H₂Se-adsorbed hydroxylated m-ZrO₂ (1̄11) surface, 4.5 bridging OH groups/nm² (coverage 0.75 per nm², reacted: split into SeH (on Zr) and H (on O), 1 Se-H bond opened) was studied in RPBE-D3//r²SCAN+rVV10 (remark: not checked against measurements; other products may be lower), where its reactive adsorption energy from the gas (negative if exothermic) equals -1.18 eV. Within HSE06-D3//r²SCAN+rVV10, TiBr₄ adsorbed on clean Si(100)-(2×2), primitive cell, buckled dimers (coverage 0.85 per nm², reacted: split into TiBr3 (on Si) and Br (on Si), 1 Br-Ti bond opened) (remark: the same calculation in r2SCAN+rVV10 missed its lab check; other products may be lower) is found to have a reactive adsorption energy from the gas (negative if exothermic) of -2.74 eV. SiH₂Cl₂ on pristine rutile-type TiO₂(110) (coverage 0.87 per nm², reacted: split into SiHCl2 (on O and Ti) and H (on O), 1 Si-H bond opened) was studied in HSE06-D3//r²SCAN+rVV10 (remark: not checked against measurements; electrons probably enter the slab's conduction band, so it's sensitive to the cell and method; depends on the slab's thickness; other products may be lower), where its reactive adsorption energy from the gas (negative if exothermic) equals -1.56 eV. Within vdW-DF2, atomic F adsorbed on Ru(0001), with a full layer of H in fcc hollows (coverage 0.99 per nm², reacted: HF (with H from the surface, unbound)) (remark: not checked against measurements; other products may be lower) is found to have a reactive adsorption energy from the gas (negative if exothermic) of -3.42 eV. SnF₄ bound to hydroxylated α-Al₂O₃(0001), areal density of bridging OH 15.3/nm² (coverage 0.73 per nm², reacted: split into SnOHF3 (with OH from the surface, on O) and F (on Al), 1 Sn-F bond opened) was studied in ωB97M-V//r²SCAN+rVV10 (remark: not checked against measurements; other products may be lower), where its reactive adsorption energy from the gas (negative if exothermic) equals -2.39 eV. AlMe2(OiPr) adsorbed on Si0.5Ge0.5(100)-(2×1), with one Cl on each dimer atom (coverage 0.82 per nm², reacted: split into AlC4H10OCl (with Cl from the surface, unbound) and CH3 (on Ge), 1 Al-C bond opened) was studied in r²SCAN+rVV10 (remark: not checked against measurements; one random arrangement of the alloy; counts from the monomer, though the vapour can be largely dimers; other products may be lower), where its reactive adsorption energy from the gas (negative if exothermic) equals -1.57 eV. O3 adsorbed on a free monolayer of MoS2 (coverage 0.72 per nm², reacted: split into O (on S) and O2 (unbound), 1 O-O bond opened) was studied in ωB97M-V//r²SCAN+rVV10 (remark: not checked against measurements; other products may be lower), where its reactive adsorption energy from the gas (negative if exothermic) equals -2.48 eV. AlMe2Cl adsorbed on bare rutile GeO2(110) (coverage 0.93 per nm², reacted: split into AlCH3Cl (on O) and CH3 (on Ge), 1 Al-C bond opened) was studied in HSE06-D3//r²SCAN+rVV10 (remark: not checked against measurements; depends on the slab's thickness; counts from the monomer, though the vapour can be largely dimers; other products may be lower), where its reactive adsorption energy from the gas (negative if exothermic) equals -3.78 eV. C2H2 adsorbed on α-cristobalite SiO2(101) with 4.9 single silanols per nm² (coverage 0.61 per nm², reacted: C2H3O (with OH from the surface, on Si)) was studied in r²SCAN+rVV10 (remark: this method missed its lab check; other products may be lower), where its reactive adsorption energy from the gas (negative if exothermic) equals -0.78 eV. Within r²SCAN+rVV10, hexafluoroacetylacetone (enol) adsorbed on bare monoclinic HfO2(-111) (coverage 0.76 per nm², reacted: split into C5HO2F6 (on Hf) and H (on O), 1 O-H bond opened) (remark: not checked against measurements; other products may be lower) is found to have a reactive adsorption energy from the gas (negative if exothermic) of -2.99 eV. Within r²SCAN+rVV10, Sn(NMe2)4 adsorbed on bare TiN(100) (coverage 0.86 per nm², reacted: split into SnC6H18N3 (on Ti) and C2H6N (on Ti), 1 Sn-N bond opened) (remark: this method missed its lab check; other products may be lower) is found to have a reactive adsorption energy from the gas (negative if exothermic) of -4.68 eV. Within rev-vdW-DF2//r²SCAN+rVV10, the O₃/β-Si₃N₄(0001) adsorption system, bare surface (coverage 0.67 per nm², reacted: split into O (on Si) and O2 (on N and Si), 1 O-O bond opened) (remark: not checked against measurements; the surface is metastable, as it has a lower form; other products may be lower) is found to have a reactive adsorption energy from the gas (negative if exothermic) of -5.41 eV. Within r²SCAN+rVV10, SiH3(NEt2) adsorbed on Ir(111), with a quarter layer of O in fcc hollows (2×2) (coverage 0.98 per nm², reacted: split into SiC4H11N (on Ir and O), OH (with O from the surface, unbound) and H (on Ir), 2 Si-H bonds opened) (remark: not checked against measurements; other products may be lower) is found to have a reactive adsorption energy from the gas (negative if exothermic) of -4.69 eV. Within HSE06-D3//r²SCAN+rVV10, trisilylamine adsorbed on bare amorphous InGaZnO4 (coverage 0.86 per nm², reacted: split into Si3NH8 (on O and Zn) and H (on Ga), 1 Si-H bond opened) (remark: not checked against measurements; one small patch, and a learned potential made the glass; other products may be lower) is found to have a reactive adsorption energy from the gas (negative if exothermic) of -3.10 eV.